Simulation summary

Calculations on Na2PtC2 [P-3m1] with DFT-HSE06 yield a computed minimum vertical gap between the valence and conduction bands of 1.00 eV, a computed E_gap with SO coupling of 0.61 eV and a computed direct band gap with SOC of 0.76 eV. With DFT-HSE06, we obtain for bromine mononitrate (NO3Br) [P212121] a computed minimum vertical gap between the valence and conduction bands of 3.67 eV and a computed E_gap with SO coupling of 3.60 eV. Measurements on Mg3N2 (anti-bixbyite, Ia-3) find a band gap of 2.8 eV. Calculations on trimagnesium dinitride (Mg3N2) [R-3c] with DFT-HSE06 yield a computed minimum vertical gap between the valence and conduction bands of 2.31 eV and a computed E_gap with SO coupling of 2.31 eV. Calculations on Na2Hg3S4 [Pbca] with DFT-r2SCAN yield a computed minimum vertical gap between the valence and conduction bands of 1.69 eV and a computed E_gap with SO coupling of 1.67 eV. Calculations on Rb2SiSeS2 [C2/m] with r²SCAN+rVV10 yield a computed minimum vertical gap between the valence and conduction bands of 3.03 eV. Calculations on Ba(O2)F3 [P-1] with DFT-HSE06 yield a computed minimum vertical gap between the valence and conduction bands of 2.68 eV. With DFT-HSE06, we obtain for K3Tm2BiSe6 [C2/m] (remark: 4f levels left out) a computed minimum vertical gap between the valence and conduction bands of 3.56 eV. Calculations on AuAsTe [Pca21] with DFT-HSE06 yield a computed minimum vertical gap between the valence and conduction bands of 0.94 eV, a computed E_gap with SO coupling of 0.71 eV and a computed direct band gap with SOC of 0.92 eV. Calculations on SrCaNi(PO4)2 [P-1] with DFT-HSE06 yield a computed minimum vertical gap between the valence and conduction bands of 4.97 eV. Calculations on Hg5N4 [C2/m] with r²SCAN+rVV10 yield a computed minimum vertical gap between the valence and conduction bands of 0.87 eV and a computed E_gap with SO coupling of 0.00 eV. With DFT-HSE06, we obtain for BaCuInSe3 [Cmcm] a computed minimum vertical gap between the valence and conduction bands of 0.85 eV, a computed E_gap with SO coupling of 0.78 eV and a computed direct band gap with SOC of 0.78 eV. With DFT-HSE06, we obtain for Rb2ThI4Cl2 [C2/m] a computed minimum vertical gap between the valence and conduction bands of 4.11 eV, a computed E_gap with SO coupling of 3.93 eV and a computed direct band gap with SOC of 4.01 eV. Calculations on TiICl2 [Amm2] with DFT-HSE06 yield a computed minimum vertical gap between the valence and conduction bands of 2.40 eV and a computed E_gap with SO coupling of 2.35 eV. With DFT-HSE06, we obtain for C6H8Br2Cl4N4Pd [C2/c] a computed minimum vertical gap between the valence and conduction bands of 3.37 eV and a computed E_gap with SO coupling of 3.24 eV. Calculations on Na2Ho2B2TeO10 [P21/c] with DFT-r2SCAN (remark: 4f levels left out) yield a computed minimum vertical gap between the valence and conduction bands of 3.93 eV, a computed E_gap with SO coupling of 3.90 eV and a computed direct band gap with SOC of 3.93 eV. Calculations on Ra2PoF2 [I4/mmm] with DFT-HSE06 yield a computed minimum vertical gap between the valence and conduction bands of 2.60 eV, a computed E_gap with SO coupling of 1.83 eV and a computed direct band gap with SOC of 1.83 eV. With r²SCAN+rVV10, we obtain for C6H4N2Se [P21/c] a computed minimum vertical gap between the valence and conduction bands of 3.48 eV. With DFT-HSE06, we obtain for Ca2AlMoO6 [P21/c] a computed minimum vertical gap between the valence and conduction bands of 1.64 eV. Calculations on Ta2VO6 [C2/m] with GW (G₀W₀@r²SCAN) yield a computed minimum vertical gap between the valence and conduction bands of 2.47 eV, a computed E_gap with SO coupling of 2.36 eV, a Z(VBM) of 0.67 and a quasiparticle weight at the conduction band minimum of 0.77. With DFT-HSE06, we obtain for Gd6RhCl10 [P-1] a computed minimum vertical gap between the valence and conduction bands of 0.66 eV. With DFT-r2SCAN, we obtain for K3NS2O6·H2O [P-1] a computed minimum vertical gap between the valence and conduction bands of 5.57 eV. With DFT-HSE06, we obtain for YBSe3 [P21/c] a computed minimum vertical gap between the valence and conduction bands of 2.43 eV and a computed E_gap with SO coupling of 2.27 eV. Calculations on TiTaO4 [Cmm2] with DFT-HSE06 yield a computed minimum vertical gap between the valence and conduction bands of 1.79 eV and a computed E_gap with SO coupling of 1.75 eV. With DFT-HSE06, we obtain for Mg3MnO4 [Pmmm] a computed minimum vertical gap between the valence and conduction bands of 4.24 eV.